DFT results

1. LiSr4AgAs2Se2 [Pmmn, #59], neutral Se vacancy: HSE06 change of the net moment by a vacancy 0.00 μB
2. full-Heusler Mn2TiSi: r²SCAN formation energy -0.41 eV/atom
3. ScTaMnCo3 [R3m, #160]: r²SCAN volume 13.5 Å³/atom
4. CdBeTe2 [I-42d, #122]: derived from a search for surface states (r²SCAN) (remark: may differ on a face or cut of like energy) share of the crystal's semilocal gap that the face keeps 99 %
5. RaB2O4 [R-3c, #167]: r²SCAN+rVV10 volume 14.8 Å³/atom
6. Y4Sb3O [P4/nmm, #129], (001) face: r²SCAN adsorption energy of whole H2O in r2SCAN -0.87 eV
7. La3GeC [Pnma, #62], (103) face: r²SCAN work function 2.78 eV
8. CsNdIr4Si4 [P4mm, #99], (001) face: r²SCAN surface energy 0.31 J/m2
9. Ag2BiCl2F3 [P-1, #2], Ag vacancy: r²SCAN, against HSE06's band edges (remark: relaxed again to a c axis 7% shorter than its try's) defect's acceptor level, above the valence-band top 0.98 eV, defect's deepest level, from the nearer band edge 0.98 eV
10. Rh2BiSb [Amm2, #38]: r²SCAN+rVV10 formation energy -0.19 eV/atom
11. Ba8Sb2Se5 [I4/mmm, #139]: HSE06+D3 calculated band gap 0.00 eV
12. WPt2 [Cmcm], (001) surface: r²SCAN work function 5.40 eV
13. Lu2Te3 [C2/m, #12]: HSE06 calculated band gap 1.39 eV
14. Th2CuAl2Si3 [P3m1, #156], (0001) face: r²SCAN surface energy 0.90 J/m2
15. tetragonal DyOCl: r²SCAN+rVV10 density 7.19 g/cm³, energy above competing phases -122 meV/atom
16. Pd3S2 [R32, #155]: r²SCAN (remark: with most of the surface rearranged) elongation of the equilibrium shape 1.05, flatness of the equilibrium shape 1, share of the equilibrium shape on its main form of face 51 %, mean surface energy of the equilibrium shape 0.60 J/m², formation energy of a 5 nm particle -0.195 eV per atom, sphericity of the equilibrium shape 0.95
17. CaCu3Pt4O12 [Im-3]: r²SCAN+U density 9.45 g/cm³, energy above competing phases 35 meV/atom
18. MnMoO4 [C2/m, #12], (111) face: r²SCAN+U surface energy 0.51 J/m2
19. KGe3P3 [Pbam, #55]: r²SCAN+rVV10 bulk modulus 31 GPa
20. Co31Pt9Cu6Ge2 [Cm, #8], (001) face: r²SCAN adsorption energy of C by r2SCAN 2.96 eV, adsorption energy of CH3 by r2SCAN 0.50 eV, adsorption energy of C less that of CH3 by r2SCAN 2.46 eV
21. Cu4ZnAl [Amm2, #38]: r²SCAN density 7.87 g/cm³, energy above competing phases 18 meV/atom, cohesive energy 3.59 eV/atom, states at Fermi level 0.28 per eV per atom
22. BiMg2HgAl5Te9 [P1, #1]: HSE06 calculated band gap 2.35 eV
23. LiZr2Zn3 [P4_332, #212]: r²SCAN bulk modulus 92 GPa
24. AgRh2O4 [P2/m, #10]: r²SCAN volume 14.3 Å³/atom